CaMg2AsN (space group C2/m, monoclinic) was studied in PET-MAD-S 1.6 (machine-learned potential) (remark: doubtful: the cell and its end members may not have kept one structure), where its energy of mixing from CaMg2N2 and CaMg2As2 in the P-3m1 structure equals 145.3 meV/atom.